When KVBr3 (space group #14) is calculated with DFT (r2SCAN), the calculated direct band gap is 2.52 eV. We ran hybrid DFT (HSE06) on KF·2H2O (space group Pmc21) and found that its calculated direct band gap is 7.48 eV. We ran DFT (r2SCAN) on Co2IBr3 (space group P2221) and found that its volumetric mass density is 4.15 g/cm3 and its cohesion energy is 3.00 eV atom⁻¹. When CdMn2O4 (space group #88) is calculated with DFT (r2SCAN), the volumetric mass density is 5.74 g/cm3 and the cohesion energy is 4.56 eV atom⁻¹. Measurements on CdMn2O4 (I41/amd) find a density of 5520 kg/m³.